DFT results

compound, system, theory, remark, isotropic part of the nitrogen-14 hyperfine tensor [MHz], axial part b of the ¹⁴N hyperfine interaction (A∥ = a_iso + 2b) [MHz]
wurtzite aluminum nitride, "H interstitial neighboring a B substitutional on Al, charge 0, spin 1/2, about Cs symmetry, nucleus: N with 1 B at 1.60 Å and 3 Al at 1.92 to 1.93 Å, 1.6 Å from the atom with the most spin, mean of 2 alike", r2SCAN on HSE06 geometries, this charge is never the stable one; in a test radical the isotropic part was over 25% off the all-electron value, 11.8, 2.52